{"formula": "Sn5Ge5Si2", "sg": "P3m1", "case": "Al substituting for Ge (site 1 of 5), 1 in 15", "xc": "r2SCAN meta-GGA", "lattice constant a [Å]": 4.224, "lattice constant c [Å]": 21.18, "mean distance from the doped site to its 4 nearest neighbours [Å]": 2.622, "change in volume per atom [%]": 0.085}
{"formula": "In5GaAl3As9", "sg": "P1", "case": "middle impurity pair", "xc": "DFT (PBEsol)", "remark": "doubtful: the reference from which the result counts may be unsound", "interaction energy of the pair (negative for attraction) [eV]": 0.078}
{"formula": "Ca2Pd4AlGe3", "sg": "P-4m2", "case": "In substituting for Al, 1 in 4", "xc": "r2SCAN meta-GGA", "lattice constant a [Å]": 4.226, "lattice constant c [Å]": 10.54, "mean distance from the doped site to its 4 nearest neighbours [Å]": 2.668, "change in volume per atom [%]": 1.128}
{"formula": "Fe3Al2Ge", "sg": "P6_3/mmc", "case": "Fe-site Ru (Ru_Fe), 1/18 substitution", "xc": "r2SCAN meta-GGA", "lattice constant a [Å]": 4.888, "lattice constant c [Å]": 7.563, "mean distance from the doped site to its 12 nearest neighbours [Å]": 2.639, "change in volume per atom [%]": 0.889}